[AM05] rhombohedral InGaZnO4 (R3m, No. 160), substitutional germanium impurity at the zinc site, 1 in 4 (remark: doubtful: it includes the strain energy of another functional's geometry): substitution energy = 1.73 eV
[SCAN] trigonal Ti2Si2MoC5 (P3m1, No. 156), substitutional platinum impurity at the titanium site (site 1 of 2), 1 in 8: density of states within about 0.4 eV of the Fermi level = 0.240 states/eV per atom
[vdW-DF3-opt1] hexagonal SrCu3Si2 (P63/mmc, No. 194), substitutional arsenic impurity at the silicon site, 1 in 12: density of states within about 0.4 eV of the Fermi level = 0.376 states/eV per atom
[PET-OMAD-S (machine-learned potential)] orthorhombic In2GaBP4 (Pmm2, No. 25): bulk modulus = 82 GPa
[optB86b-vdW] HfZrS2Se2 (P2/m), neutral Hf interstitial, 24-atom cell: theoretical gap between filled and empty levels = 0.000 eV
[DFT (r2SCAN)] monoclinic BaAgCrTe3 (P21/m, No. 11): lattice constant a = 8.394 Å, lattice constant b = 4.357 Å, lattice constant c = 10.12 Å
[r2SCAN+D3(BJ)-ATM] AlZrTaO6 (P42nm), (100) surface, 9.3 Å film: surface energy = 1.50 J/m²
[hybrid DFT (HSE06)] (101)-oriented tetragonal BaMgAsH surface (P4/nmm, No. 129), 11.9 Å film: theoretical band gap = 2.10 eV